At the GGA-PBE level, ScCo2Si2 (I4/mmm) shows a computed bandgap of 0.00 eV.

According to PBE+D3(BJ), monoclinic Hf₂SSeTe₂ (Cm, No. 8) has a computed bandgap of 0.00 eV.